Computed values

At the HSE06 hybrid DFT level, trigonal Ca2HgO3 (P-3m1) shows a theoretical Eg of 2.53 eV.

According to DFT (PBEsol), rhombohedral SrLa2Pd9 (R-3m) has an electronic DOS in a window of about ±0.4 eV centered on the Fermi energy of 0.587 states/eV per atom.